Q: What does DFT-r2SCAN give for Mo2MnB2 (100) (P4/mbm, No. 127) (terminated by a half layer of Mn, with B beneath)?
A: The work function is 4.16 eV.

Task: estimate the DFT-r2SCAN result for Y10IrAl3 (0001) (P63/mmc, No. 194) (Y-terminated, with 3 Y beneath).
Answer: work function 3.11 eV